Calculated properties

Within HISS, C34H44 (space group P-1) (at 1.5 GPa) (remark: doubtful) is found to have an electron effective mass m* of 2.94 m_e.

Within HSE06+D3(BJ), Ga2S3 (space group R-3m) (at 3 GPa) is found to have a computed bandgap of 0.68 eV. In experiments on Ga2S3 (Cc) at ambient pressure, the band gap is 2.8 eV.

Within MS-PBEl, LaPt<sub>4</sub>CuGa<sub>2</sub> (space group C2/m, No. 12) (remark: doubtful: it includes the strain energy of another functional's geometry) is found to have a formation energy of -0.74 eV atom⁻¹.

CsCrSb2S7 (space group C2) was studied in DFT-HSE06, where its formation energy equals -0.52 eV atom⁻¹.

Within DFT-PBEsol, Hf<sub>4</sub>C<sub>2</sub>GeZn (space group P-6m2, No. 187) is found to have a formation energy of -0.75 eV atom⁻¹.

Cr<sub>2</sub>Mo<sub>5</sub> (space group C2/m, No. 12) was studied in DFT-r2SCAN, where its mean bond length between the Cr site and its 8 nearest neighbours equals 2.643 Å.

Within BEEF-vdW, La<sub>4</sub>Ni<sub>8</sub>AgAuSb<sub>6</sub> (space group I-42m, No. 121) (remark: doubtful: it includes the strain energy of another functional's geometry) is found to have a formation energy of -0.63 eV atom⁻¹.

C<sub>7</sub>H<sub>12</sub>Cl<sub>6</sub>N<sub>6</sub>O<sub>6</sub> (space group C2, No. 5) (at 3 GPa) was studied in HSE06+D3(BJ) (remark: without LO-TO splitting), where its highest-frequency Γ mode without LO–TO splitting equals 3813 cm-1.

La<sub>2</sub>GdAg (space group I4/mmm, No. 139) was studied in PET-OMat-S (machine-learned potential), where its shear modulus (VRH average) equals 20.27 GPa, its aggregate Young's modulus Y (VRH) equals 50.65 GPa, its second-order elastic constant C<sub>11</sub> equals 62.69 GPa, its second-order elastic constant C<sub>12</sub> equals 19.32 GPa, its second-order elastic constant C<sub>13</sub> equals 26.25 GPa and its second-order elastic constant C<sub>33</sub> equals 39.10 GPa.

Within HSE06+D3, C6Cl4O2 (space group P21/c) (+4.5% biaxial strain in the (001) plane, other dimensions held) is found to have a computed bandgap of 2.68 eV.

In3BN2P2 (space group P3m1) (at 6 GPa) was studied in DFT-r2SCAN, where its volumetric strain equals -5.045 %.

Co<sub>2</sub>Cu<sub>2</sub>In<sub>2</sub>BiSb (space group P1, No. 1) was studied in DFT-r2SCAN, where its a equals 3.953 Å, its unit cell dimension b equals 5.245 Å, its unit-cell parameter c equals 6.631 Å, its calculated density equals 9.727 g/cm^3 and its mean nearest-neighbor separation equals 2.591 Å.

Al<sub>7</sub>PSb<sub>6</sub> (space group I-4m2, No. 119) was studied in DFT-HSE06, where its mean atomic volume equals 27.9 A^3/atom.

Within MACE-MPA-0 (machine-learned potential), RhNiPt2Al4 (space group Imm2) (-0.8% uniaxial strain along [010]) (remark: doubtful: it relaxed to a cell whose proportions differ from the given one's by over 8%) is found to have a mean atomic volume of 13.8 A^3/atom.

Within SevenNet-l3i5 (machine-learned potential), Mn<sub>6</sub>CoNi<sub>3</sub> (space group P4mm, No. 99) is found to have a second-order elastic constant C<sub>44</sub> of 141.6 GPa, a VRH Poisson's ratio of 0.266, a polycrystalline longitudinal elastic wave velocity v<sub>l</sub> of 5.801 km s⁻¹, an isotropic aggregate V<sub>S</sub> of 3.275 km s⁻¹ and a Debye temperature from elastic constants of 487.7 K.

Within HSEsol, C8H2Br4O4 (space group C2/m) is found to have a computed bandgap of 4.21 eV.